First-principles data

DFT-HSE06 gives wurtzite GaN with Ca on 4.17% of the cation sites and Ti on 4.17% of the cation sites (stress-free, one quasi-random Ga44Ca2Ti2N48 cell) (remark: not checked against measurements) a unit-cell parameter a of 3.214 Å and a unit-cell edge c of 5.199 Å.
DFT-PBEsol gives Heusler YPd2Pb (DFT-r2SCAN optimised crystal structure) (remark: the lattice has imaginary phonons at 295 K in one or more functionals) a Sharvin conductance per unit area through the (001) plane of 0.570 ×10¹⁵ S/m², a Sharvin conductance per unit area through the (110) plane of 0.567 ×10¹⁵ S/m² and a Sharvin conductance per unit area through the (111) plane of 0.580 ×10¹⁵ S/m².
r²SCAN+SOC + Boltzmann transport with a constant relaxation time gives B19 WIr (structure optimized with r2SCAN, axes chosen so that c > a > b) (remark: the same calculation in r2SCAN missed its lab check on Hall coefficients for a constant mean free path) an initial slope dρ_H/dB of the ordinary Hall resistivity for B ∥ a at 295 K (negative if electron-like) of 2.13 ×10⁻¹⁰ m³/C, an ordinary low-field Hall coefficient RH for B ∥ b at 295 K (negative for electrons) of 3.10 ×10⁻¹⁰ m³/C, an ordinary Hall coefficient R0 in the low-field limit (T = 295 K, H ∥ c, negative for electrons) of 1.18 ×10⁻¹⁰ m³/C and an ordinary ⟨RH⟩ (295 K, B → 0, orientation average) of 2.13 ×10⁻¹⁰ m³/C.
ωB97M-V//ωB97X-D3(BJ) predicts that the gas-phase dissociative ionization e⁻ + CHFBrI → CHBrI + F⁺ + 2 e⁻ has a 0 K thermochemical threshold energy of 21.99 eV.
RPBE on rescaled r²SCAN geometries gives a freestanding 0.67 nm (111) film of Ir (Fm-3m) (3 atomic layers thick, top surface covered by an ordered nitrogen overlayer at 7.8 atoms nm⁻², T = 300 K, current ∥ [10-1]) (remark: not checked against measurements) a ballistic conductance normalised to width of 11.3 G₀/nm, a specific ballistic conductance Gb/A of 1.30 ×10¹⁵ S/m², a specific ballistic conductance (G/A) divided by its bulk value of 0.652, a conductivity relative to bulk at the same constant relaxation time of 0.405 and a ballistic conductance ratio G/G_clean (same crystallographic direction) of 0.626.
r²SCAN + a Boltzmann size-effect model predicts that LiBi (P4/mmm) ((110)-oriented single crystal, current direction [001], completely diffuse boundary scattering at the surfaces) (remark: not checked against measurements; its bulk resistivity comes from a calculation that missed its lab check) has a resistivity at 295 K for a film thickness of 5 nm of 34.3 micro-ohm cm, a resistivity at 295 K for a film thickness of 10 nm of 28.4 micro-ohm cm and a resistivity at 295 K for a film thickness of 20 nm of 25.2 micro-ohm cm.
optB88-vdW//rev-vdW-DF2 gives the reaction AlH(CH3)2Cl* + Cu* → AlH(CH3)Cl* + Cu(CH3)* on Al-terminated θ-CuAl2(001) (remark: this method puts whole depositions too far uphill; an adsorbate has partly split; the surface itself rearranges) a ΔE of reaction with adsorbates at infinite separation of 0.11 eV.
CCSD(T)//PBE0-D3(BJ) predicts that the gas-phase reaction InH2Cl → InH + HCl (remark: not checked against measurements) has an enthalpy change of the reaction at 298 K of 113.0 kJ/mol.
optB88-vdW//PBE0-D3(BJ) gives the gas-phase reaction Al(acac)(CH3)2 → Al(CH3C(O)CHC(CH2)O)(CH3) + CH4 (acac: acetylacetonate) (remark: the same calculation in ωB97M-V missed its lab check on main-group barriers) an activation enthalpy of an individual reaction step at 298 K of 205.2 kJ/mol.
scalar-relativistic Hartree-Fock predicts that an isolated pair of neutral Ag and Ir atoms (lowest electronic state found, relative to the separate atoms) (remark: not checked against measurements) has an interaction energy at a separation of 0.9 Å of 436.4 eV and an interaction energy at a separation of 1 Å of 269.3 eV.
transition-state theory on optB88-vdW//r²SCAN+rVV10 (no better than guessing on published processes) gives the initial uptake of MoO2Cl2 after the inhibitor butanethiol (100 Pa; a full layer wherever it stays) on Si(110), with one H on each top Si atom versus amorphous HfO2 with 6.7 OH per nm² (precursor pressure of 10 Pa) (remark: r2SCAN+rVV10 missed its lab check on sticking probabilities; first steps on ideal surfaces, not a film's selectivity; one patch of a glass that a learned potential made; the limits are for a further step that takes 1 s or no time; this approach missed its lab check on selectivity; uptake on H-terminated Si(110) is rough) a lower limit of log10 of the uptake rate on H-terminated Si(110) over that on HfO2 (250 °C) of -10.6 and a upper limit of log10 of the uptake rate on H-terminated Si(110) over that on HfO2 (250 °C) of -5.8.
DFT-r2SCAN gives a Zn atom (bonded to 4 O at 1.92 to 2.11 Å) in amorphous oxide with a metal composition of In:Ga:Zn = 2:1:1 (defect-free quenched configuration #7) (remark: such values missed their lab check; a learned potential made the glass) a ⁶⁷Zn C_Q of 22.3 MHz and an EFG asymmetry parameter η of 0.83.
DFT-r2SCAN predicts that Si_Al–O_N in AlN (charge 0, atom: Al with 1 O at 1.81 Å and 3 N at 1.89 to 1.91 Å, 1.8 Å from the defect) has a ground-state Bader charge of Al of 2.41 e and a Δq_Bader(Al) relative to the pristine bulk of 0.01 e.
PBEsol + transition-state theory with r²SCAN vibrations gives the point defect Si_i in RhSi (Pnma) (remark: the same calculation in r2SCAN missed its lab check on diffusion in compounds) a lg D of the migrating defect in the [010] direction (b axis), D in cm² s⁻¹, 300 °C of -6.3.
PBE0-D3(BJ)//ωB97X-D3(BJ) gives the gas-phase dissociative ionization e⁻ + Rh(thd)(CO)2 → Rh(thd)(CO)⁺ + CO + 2 e⁻ (thd: 2,2,6,6-tetramethyl-3,5-heptanedionato) (remark: not checked against measurements) a 0 K thermochemical threshold energy of 9.59 eV.
transition-state theory on rev-vdW-DF2//r²SCAN+rVV10 (no better than guessing on published processes) predicts that the initial uptake of BCl3 with no inhibitor on bare Si(100), with buckled dimers (p(2×2)) versus amorphous Si2N2O with 1.7 NH2, 3.4 OH and 3.4 NH per nm² (precursor at 10 Pa) (remark: this method missed its lab check on sticking probabilities; first steps on ideal surfaces, not a film's selectivity; one patch of a glass that a learned potential made; the limits are for a further step that takes 1 s or no time; the slab has a lower form; this approach missed its lab check on selectivity; uptake on bare Si may be too high) has a lower limit of the log10 uptake rate ratio (bare Si/Si2N2O) at 500 °C of -2.4, a lower limit of the log10 uptake rate ratio (bare Si/Si2N2O) at 600 °C of -3.6, a high end of the range of log10(rate of uptake on adsorbate-free Si / rate on Si2N2O) at 500 °C of 0.3 and a high end of the range of log10(rate of uptake on adsorbate-free Si / rate on Si2N2O) at 600 °C of 0.6.
transition-state theory with Eckart tunneling on ωB97M-V//ωB97X-D3(BJ) gives the gas-phase ligand exchange SiH2Cl2 + AlI3 → SiHCl2I + AlHI2 (remark: not checked against measurements) a log₁₀[k∞(100 °C)/(cm³ molec⁻¹ s⁻¹)] of -26.2, a log₁₀[k∞(200 °C)/(cm³ molec⁻¹ s⁻¹)] of -24.0, a log₁₀[k∞(300 °C)/(cm³ molec⁻¹ s⁻¹)] of -22.4 and a log₁₀[k∞(400 °C)/(cm³ molec⁻¹ s⁻¹)] of -21.4.
r²SCAN-D4//ωB97X-D3(BJ) predicts that the product complex of the gas-phase protolysis InCp + HCOOH → In(HCOO) + CpH (S = 0) (remark: not checked against measurements) has an enthalpy relative to the separated reactants at 298 K of -29.1 kJ/mol.
optB88-vdW//rev-vdW-DF2 gives CHNH2* dissociation to NH2* + CH* on NbSi2(10-12)-Si (remark: the same calculation in rev-vdW-DF2 missed its lab check; the surface itself rearranges) an activation barrier relative to the adsorbed reactant of 0.96 eV.
dielectric-dependent range-separated hybrid r²SCAN predicts that Re on Mo's site beside a vacancy of S in free-standing monolayer 2H-MoS2 (remark: such values missed their lab check) has a (1+/0) thermodynamic transition level above the valence band edge of 0.95 eV, a donor ionization energy (1+/0) of 1.80 eV, a (+1/0) charge transition level relative to the vacuum level of -5.71 eV, an acceptor ionization energy (0/1-) of 2.09 eV, a (0/1-) thermodynamic transition level below the conduction band edge of 0.66 eV and a (0/-1) charge transition level relative to the vacuum level of -4.57 eV.
RPBE on rescaled r²SCAN geometries gives a free-standing 0.71 nm thick (111) film of Au (Fm-3m) (3 atomic layers, 300 K, current along [1-21]) (remark: not checked against measurements) a ballistic-limit G/W (chemical potential shift Δμ = -0.2 eV) of 7.51 G₀/nm, a ballistic-limit G/W (chemical potential shift Δμ = -0.1 eV) of 7.96 G₀/nm, a ballistic-limit G/W (chemical potential shift Δμ = +0.1 eV) of 8.26 G₀/nm and a ballistic-limit G/W (chemical potential shift Δμ = +0.2 eV) of 8.04 G₀/nm.
DFT-r2SCAN gives N migration by the interstitial mechanism in Ru2Al3 (I4/mmm) (at the highest saddle for diffusion in three dimensions, N next to 2 Ru and 2 Al) a q_Bader(N) of -1.74 e and a V_Bader(N) of 10.8 Å3.
DD-PBE0 on HSE06 geometries gives the point defect Na_Ga in GaN (charge -1, spin 1/2, about Cs symmetry, nucleus: Ga with 4 N at 1.93 to 1.95 Å, 1.95 Å from the atom with the most spin) (remark: the isotropic part lacks core polarization) an isotropic hyperfine parameter a(⁶⁹Ga) of -87.4 MHz and a ⁶⁹Ga anisotropic hyperfine parameter b (A∥ = a + 2b) of 2.47 MHz.
rev-vdW-DF2 predicts that CH3CH(CH3)NC(CH2)NC(CH3)CH3 on Ni/Si-terminated NiSi(111) (remark: this method missed its lab check) has a ΔEf (vs. CH4(g), NH3(g), H2(g)) of 5.84 eV.